First-principles data

[r2SCAN+U] αII-VO5P: E_form = -2.40 eV per atom; vs experiment: VO5P (phase not stated): formation enthalpy = -1658.5 kJ/mol (298 K)
[r2SCAN+rVV10] AlCuBr4 in P-42c, #112: D_calc = 4.08 g/cm3, decomposition energy (negative if stable) = -13 meV atom⁻¹, cohesive energy = 3.26 eV per atom
[r2SCAN] YF3 in Pm-3m: D_calc = 2.94 g/cm3, cohesive energy = 6.06 eV per atom; vs experiment: YF3 (Pnma): density = 5.069 g/cm³, cohesive energy = 6.14 eV per atom (heats of formation)
[r2SCAN] CsAsF6 in F-43m, #216: bulk modulus B0 = 7 GPa
[HSE06] NbKO3 in Pm-3m, #221: theoretical bandgap energy = 2.83 eV
[r2SCAN] Sr2GaTcO6 in P4/mmm: D_calc = 6.08 g/cm3, decomposition energy (negative if stable) = 23 meV atom⁻¹, cohesive energy = 5.41 eV per atom, density of states at the Fermi energy = 0.22 per eV per atom
[r2SCAN+U] MnNiBi2O6 in C2/c, #15: largest atomic magnetic moment = 2.73 Bohr magnetons, μ0M = 0.50 T, E(lowest non-FM order) − E(FM) = 13 meV per magnetic atom; vs experiment: MnNiBi2O6 (C2): saturation moment per atom = 0.4 μB (bulk)
[r2SCAN] Pa2Sc2ZrPt5 in Cmcm: D_calc = 13.27 g/cm3, cohesive energy = 6.65 eV per atom, density of states at the Fermi energy = 0.937 per eV per atom